At the r2SCAN+rVV10 level, RuO4 adsorbed on a full inhibitor layer of octylphosphonic acid (bound by OctPO3H2 → PC8H18O3* + ½ H2; 5.4 per nm²) on clean Cu(111) (1.48 nm² cell) shows a shortest Ru–H distance between the molecule and an inhibitor (Ru in the molecule, H in the inhibitor) of 3.02 angstrom, a vertical distance of the precursor's Ru above the undisturbed layer's highest heavy atom of 1.6 angstrom and a net Bader charge of the adsorbed molecule of -0.29 e.